crystal & space group & method & shear modulus (Hill average) [GPa] & Young's modulus (Hill average) [GPa] & elastic constant C11 [GPa] & elastic constant C12 [GPa] & elastic constant C13 [GPa] & elastic constant C33 [GPa] \\
\hline
trigonal TaWMo2P4 & P3m1 & PET-OMat-S (machine-learned potential) & 138.3 & 340.6 & 325.7 & 113.6 & 143.8 & 497.3 \\